DFT results

Formula & Space group & System & Functional & Remark & Result & experimental value \\
\hline
AlCdGaSSe2Te & P1, no. 1 & - & r2SCAN meta-GGA & - & ΔH_f -0.80 eV atom⁻¹ & - \\
CrNb5 & Cmmm, no. 65 & at 10 GPa & r2SCAN meta-GGA & without LO-TO splitting & highest-frequency Γ mode without LO–TO splitting 263 cm-1 & - \\
AuMoZr2 & Fm-3m, no. 225 & - & HSE12s & - & V/N 18.9 Å³ per atom & - \\
AlHgPSe & R3m, no. 160 & - & BEEF-vdW & - & V/N 25.1 Å³ per atom & - \\
AlCsSe3 & Cc, no. 9 & -0.8% biaxial strain in the (001) plane & HSE06 hybrid DFT & - & calculated E_gap 2.83 eV & - \\
YPdAg4 & F-43m & - & optB86b-vdW & - & V/N 18.7 Å³ per atom & - \\
Li3NbS3Te & R3m & +2% biaxial strain in the (0001) plane & DSH & - & calculated smallest valence-to-conduction band gap at the same k-point 4.644 eV & - \\
AlMoNiRu & F-43m, no. 216 & on the lattice of TiRuNiAl & r2SCAN meta-GGA & - & min. optical phonon freq. at Γ (imag. as negative) 151.0 cm-1 & - \\
Ir2Sc3Zn & P4/mmm, no. 123 & - & r2SCAN meta-GGA & - & phonon contribution to the basal-plane electrical resistivity at room temperature 16.17 μΩ cm; c-axis ρ_e-ph at room temperature 9.214 μΩ cm; electron-phonon coupling strength λ 0.192; electronic mean free path at room temperature 22.44 nm & - \\
rock salt CaO & - & - & AFQMC & - & bulk modulus B_0 114 GPa & bulk modulus 105.9 GPa (rocksalt) \\
Co2Mo & Cmcm, no. 63 & at 10 GPa & HISS+SOC & - & DOS within ~0.2 eV of E_F 0.482 states/eV per atom & - \\
CdMgSn & P4/nmm & on the lattice of CdMnSn & DFT-LDA & - & DOS within ~0.4 eV of E_F 0.350 states/eV per atom & - \\